Task: estimate the r²SCAN+rVV10 result for Bi2O11Ti4 (space group C2/m, #12).
Answer: particle elongation (Gibbs–Wulff construction) 1.17, flatness of the Wulff construction 1.18, relative area of the most exposed facet family in the Wulff construction 40 %, Wulff-averaged surface energy 0.98 J m⁻², nanoparticle formation energy (size 5 nm) -2.710 eV per atom and degree of sphericity of the equilibrium crystal habit 0.89